According to PBEsol on r2SCAN+rVV10 geometries, a perovskite BaZrO3 supercell of 8 formula units with 1 Ba replaced by Bi and another 1 by Li (lowest arrangement found, stress-free, space group P4mm, pseudocubic axes a ≤ b ≤ c) (remark: not checked against measurements) has a site-averaged aa component of the Ba Born effective charge tensor of 2.80 e, an average Born effective charge of Ba along the b axis of 2.80 e, a site-averaged BEC of Ba along c of 2.61 e, a site-averaged aa component of the Bi Born effective charge tensor of 4.24 e, an average Born effective charge of Bi along the b axis of 4.24 e and a site-averaged BEC of Bi along c of 2.97 e.